First-principles data

Q: What does hybrid DFT (HSE06) give for Mg4IrPtSi2 (P-6m2) (on the lattice of Mg4IrPtAl2)?
A: The N(E) within ~0.2 eV of EF is 0.123 states/eV per atom.